Crystal & Symmetry & Method & Remark & Net moment [μB/atom] \\
\hline
LiGeS & P-3m1 & HSE06 & - & 0.00 \\
P1 Ta1 & P63/mmc & r2SCAN & - & 0.00 \\
Au4 Na1 Zn2 & I4/mmm & PBE & - & 0.00 \\
Cl6 Se1 Tl2 & Fm-3m & r2SCAN+rVV10 & - & 0.00 \\
Bi1 Ga1 O6 Te1 & P-31c & HSE06 & - & 0.00 \\
K1 O4 V1 Zn1 & I-4 & r2SCAN & - & 0.00 \\
Ge1 P1 & P4/mmm & r2SCAN & - & 0.00 \\
Rb3TbF6 & R3 & r2SCAN & 4f moments left out & 0.00 \\
Ca1 K1 Sb1 & P4/nmm & r2SCAN+rVV10 & - & 0.00 \\
Li2 Lu1 Ni1 & Cmcm & r2SCAN & - & 0.00 \\
As2 Co2 K1 & I4/mmm & r2SCAN+rVV10 & - & 0.00 \\
I1 Sc1 Se1 & Pmmn & r2SCAN+D4 & - & 0.00 \\
Cu15 Li13 Mg8 Sb4 & P-3m1 & r2SCAN & - & 0.00 \\
Ge1 S1 & P63mc & r2SCAN & - & 0.00 \\
Ba1 Cu2 In1 & R-3m & PBEsol & - & 0.00 \\
In1 Mg1 Rh2 & Fm-3m & r2SCAN & - & 0.00 \\
Ba1 Bi1 Sb2 Sr1 & Imm2 & r2SCAN+rVV10 & - & 0.00 \\
I1 N1 O5 & Cm & r2SCAN+rVV10 & - & 0.00 \\
cotunnite-type SrH2 & Pnma & r2SCAN+rVV10 & - & 0.00 \\
Pt1 S1 & P42/mmc & HSE06 & - & 0.00 \\
Np2 S6 Tl1 & Immm & r2SCAN & - & 0.00 \\
rhombohedral perovskite CsGeCl3 & - & HSE06 & - & 0.00 \\
Br2 Rb1 Tl1 & P4/mmm & r2SCAN+rVV10 & - & 0.00 \\
Cs2 Ni3 S4 & Fmmm & r2SCAN & - & 0.00 \\